Simulation summary

When SnCl2·H2O (Pnma) is calculated with r2SCAN, the ρ is 3.12 g/cc, the E_hull (compound itself excluded from the hull) is 33 meV/atom and the cohesive energy is 3.30 eV/atom.
When Bi1 Pd1 Sr1 (Pnma) is calculated with r2SCAN+rVV10, the ρ is 8.59 g/cc, the E_hull (compound itself excluded from the hull) is -25 meV/atom, the cohesive energy is 3.81 eV/atom and the Fermi-level density of states is 0.56 per eV per atom.
When LaCuH3 (Pm-3m) is calculated with r2SCAN, the ρ is 6.52 g/cc, the E_hull (compound itself excluded from the hull) is 223 meV/atom, the cohesive energy is 3.29 eV/atom and the Fermi-level density of states is 0.29 per eV per atom.
When Al2 As4 Zn1 (C2/c) is calculated with r2SCAN, the ρ is 4.26 g/cc and the cohesive energy is 3.28 eV/atom.
We ran r2SCAN on In1 N1 Ti2 (R-3m) and found that its ρ is 6.46 g/cc, its E_hull (compound itself excluded from the hull) is 36 meV/atom and its Fermi-level density of states is 0.61 per eV per atom. In experiments on In1 N1 Ti2 (hexagonal, P63/mmc), the density is 6.54 g/cm³ (X-ray density).
We ran r2SCAN on NbFeB (P-62m) and found that its ρ is 7.94 g/cc, its E_hull (compound itself excluded from the hull) is 62 meV/atom, its cohesive energy is 6.27 eV/atom and its Fermi-level density of states is 0.40 per eV per atom.
We ran r2SCAN on Al1 Be3 Li1 S5 (P1) and found that its ρ is 2.26 g/cc and its cohesive energy is 4.41 eV/atom.
When Al1 O4 V1 (C2/m) is calculated with r2SCAN, the ρ is 2.51 g/cc, the E_hull (compound itself excluded from the hull) is 27 meV/atom and the cohesive energy is 6.10 eV/atom.
We ran r2SCAN on As1 Os1 Te1 (P2_1/c) and found that its ρ is 10.82 g/cc, its E_hull (compound itself excluded from the hull) is -60 meV/atom and its cohesive energy is 4.69 eV/atom. As measured, As1 Os1 Te1 (P21/c) has a density of 10.99 g/cm³ (arsenopyrite type, 298 K, X-ray density).
When B1 Be5 (P6_3/mmc) is calculated with r2SCAN, the ρ is 2.04 g/cc, the E_hull (compound itself excluded from the hull) is 178 meV/atom, the cohesive energy is 4.05 eV/atom and the Fermi-level density of states is 0.21 per eV per atom. Experiment gives B1 Be5 (phase not stated) a density of 2.1 g/cm³.
When Nb1 O3 Tl1 (P4mm) is calculated with vdW-DF-cx, the ρ is 8.34 g/cc.
We ran r2SCAN on Hf2Si (I4/mcm) and found that its ρ is 11.50 g/cc and its Fermi-level density of states is 0.38 per eV per atom. In the lab, it shows a density of 11.7 g/cm³ (tetragonal, calculated from lattice constants).
When P1 Pt1 Ru1 (F-43m) is calculated with r2SCAN, the ρ is 12.57 g/cc, the E_hull (compound itself excluded from the hull) is 30 meV/atom, the cohesive energy is 5.66 eV/atom and the Fermi-level density of states is 0.32 per eV per atom.
We ran r2SCAN on Se1 Te1 Zr3 (I4mm) and found that its ρ is 6.61 g/cc, its cohesive energy is 5.39 eV/atom and its Fermi-level density of states is 0.345 per eV per atom.
We ran r2SCAN+rVV10 on InAsO4·H2O (P-1) and found that its ρ is 4.68 g/cc, its E_hull (compound itself excluded from the hull) is -4 meV/atom and its cohesive energy is 4.20 eV/atom. In experiments on InAsO4(H2O) (triclinic), the density is 4.598 g/cm³ (calculated from X-ray cell).
We ran r2SCAN+rVV10 on Cs2 F2 O2 Zr1 (I4/mmm) and found that its ρ is 5.34 g/cc, its E_hull (compound itself excluded from the hull) is 52 meV/atom and its cohesive energy is 5.39 eV/atom.
We ran r2SCAN on Ba2 Hf1 O6 Ti1 (Fm-3m) and found that its ρ is 7.29 g/cc and its cohesive energy is 6.74 eV/atom.
When Pt2 Sb1 Te1 (R3m) is calculated with r2SCAN+rVV10, the ρ is 11.83 g/cc, the E_hull (compound itself excluded from the hull) is 78 meV/atom, the cohesive energy is 4.71 eV/atom and the Fermi-level density of states is 0.41 per eV per atom.
When Al1 C1 N1 Si1 (R3m) is calculated with r2SCAN+D4, the ρ is 3.26 g/cc.
We ran r2SCAN on Ag4 S7 Te1 (Pm) and found that its ρ is 5.09 g/cc, its E_hull (compound itself excluded from the hull) is 26 meV/atom, its cohesive energy is 2.93 eV/atom and its Fermi-level density of states is 0.43 per eV per atom.
We ran r2SCAN on Cu3 P1 S4 (I-42m) and found that its ρ is 4.23 g/cc, its E_hull (compound itself excluded from the hull) is 6 meV/atom and its cohesive energy is 3.73 eV/atom.
When Li1 Se1 Tl1 (P4/nmm) is calculated with r2SCAN, the ρ is 6.58 g/cc, the E_hull (compound itself excluded from the hull) is 33 meV/atom and the cohesive energy is 2.97 eV/atom.
When Ge1 Ir1 Th1 (P-62m) is calculated with r2SCAN, the ρ is 13.34 g/cc, the E_hull (compound itself excluded from the hull) is 3 meV/atom, the cohesive energy is 6.62 eV/atom and the Fermi-level density of states is 0.19 per eV per atom.
We ran r2SCAN+rVV10 on P2 Si1 Sr1 (I-42d) and found that its ρ is 3.25 g/cc and its cohesive energy is 4.30 eV/atom.